DFT results

| formula | case | theory | remark | result |
|---|---|---|---|---|
| BOC(CH₃)(CHC(CH₃)(O)) on Cu(111) | - | RPBE//rev-vdW-DF2 | the same calculation in rev-vdW-DF2 missed its lab check | formation energy referenced to gas-phase BH₃, H₂O, CH₄ and H₂ 6.14 eV |
| AlH(N(CH₃)₃) on RhAl(110) terminated by both Al and Rh | - | rev-vdW-DF2 | this method missed its lab check | formation energy relative to Al(s), CH₄(g), NH₃(g) and H₂(g) 0.28 eV |
| single water molecule incorporated molecularly or as two hydroxyl groups in melt-quenched amorphous InGaZnO₄ (3 K/ps) | at a site beside a void where it rests at charge 0 as a whole molecule, with O bonded to Zn at 2.08 Å, Fermi level at the conduction band minimum, against water vapour | HSE06 (relaxed in HSE06) | a learned potential made the glass; not checked against measurements, and a related check on crystals missed; without dispersion; one site in one model | E_f (q = 0) -0.12 eV |
| AlHCl adsorbed on the Al/Ir-terminated IrAl(110) surface | - | r2SCAN+rVV10//rev-vdW-DF2 | the same calculation in rev-vdW-DF2 missed its lab check; a bond is so stretched that an adsorbate may be little more than its pieces | formation energy relative to Al(s) and HCl(g) -3.79 eV |
| F interstitial in 3:1:1 (In:Ga:Zn) amorphous In-Ga-Zn oxide | at a site where it rests at charge -1 as a fluoride ion, with F bonded to In at 2.17 Å, Ga at 2.18 Å, In at 2.21 Å, Fermi level at the conduction band minimum, against ½F2 | DD-PBE0 | a learned potential made the glass; not checked against measurements; one site in one model | E_f (q = -1) -3.10 eV |
| cyclo[C(C(C)(CH3))CHCHC(CO)CHCH] adsorbed on Ru(10-11) | - | rev-vdW-DF2 | this method missed its lab check | formation energy referenced to gas-phase CH₄, H₂O and H₂ 7.50 eV |
| oxygen vacancy (V_O) close to the interface between amorphous HfO₂ and amorphous In₂O₃ | 6.5 Å into the amorphous In2O3 from interface 2, at a site bonded to 4 In, Fermi level at the VBM of amorphous In2O3, against O2 molecules | r²SCAN | one site in one model; not converged with the cell's size; not checked against measurements | E_f (q = +1) 2.50 eV; E_f (q = 0) 3.73 eV |
| PH2 adsorbed on Si-terminated NiSi2(111) | - | rev-vdW-DF2 | this method missed its lab check | formation energy w.r.t. PH₃(g) + H₂(g) -0.76 eV |
| Zn(acac) adsorbed on Co(0001) | acac: acetylacetonate | rev-vdW-DF2 | this method missed its lab check; some starts fell apart, so it may be short-lived | formation energy relative to Zn(s), CH₄(g), H₂O(g) and H₂(g) 3.89 eV |
| W(110) with adsorbed WO₂(C₂H₅)Cl | - | optB88-vdW//rev-vdW-DF2 | the same calculation in rev-vdW-DF2 missed its lab check; some starts fell apart, so it may be short-lived | formation energy relative to W(s), CH₄(g), HCl(g), H₂O(g) and H₂(g) -2.99 eV |
| H adatom on Mo(110) precovered with 3.6 Br atoms per nm² | 1.12 nm² cell | optB88-vdW//rev-vdW-DF2 | the same calculation in rev-vdW-DF2 missed its lab check on clean surfaces | ΔEf (vs. H₂(g)) -0.64 eV; change in adsorption energy relative to the clean surface (positive = weaker binding) 0.03 eV |
| Ta(C₂H₄)F₄* on Al-terminated Al₃Ta(110) | - | RPBE//rev-vdW-DF2 | the same calculation in rev-vdW-DF2 missed its lab check; some starts fell apart, so it may be short-lived | formation energy relative to Ta(s), CH₄(g), HF(g) and H₂(g) -3.01 eV |